Simulation summary

* near-interface V_C for SiO2 on polar-face 4H-SiC (model 3), within the 4H-SiC layer, 6.4 Å from its Si-polar (0001) face adjoining SiO2 at interface 1, site bonded to 4 Si: hybrid DFT (HSE06) (remark: one site in one model; this method missed its lab check) transition level above valence band of amorphous SiO2 (+1/0) 4.04 eV, transition level below conduction band of amorphous SiO2 (+1/0) 3.44 eV, transition level above valence band of 4H-SiC (0/-1) 2.72 eV, transition level below conduction band of 4H-SiC (0/-1) 0.42 eV, transition level above valence band of amorphous SiO2 (0/-1) 5.15 eV, transition level below conduction band of amorphous SiO2 (0/-1) 2.32 eV
* single Si vacancy in the near-interface region of SiO2 on (111)-oriented Si, 3.8 Å into the Si from interface 2, at a site bonded to 4 Si: hybrid DFT (HSE06) (remark: one site in one model; one charge is only metastable; a nearby site is lower; a lower state of another sort isn't counted; includes a wider rearrangement of the stack; the defect moves or rebonds away from this site; this method missed its lab check) transition level above valence band of amorphous SiO2 (0/-1) 4.81 eV, transition level below conduction band of amorphous SiO2 (0/-1) 2.66 eV
* interstitial H at the interface between SiO2 and Si0.75Ge0.25(110) strained to the Si lattice, amorphous SiO2 layer, 1.3 Å away from interface 1, bonded to 1 oxygen when the charge is +1 and to 1 silicon when it is -1: hybrid DFT (HSE06) (remark: one site in one model; a metastable level; its rebonding leaves an atom further out short of a bond; this method missed its lab check) transition level above valence band of amorphous SiO2 (0/-1) 4.07 eV, transition level below conduction band of amorphous SiO2 (0/-1) 3.40 eV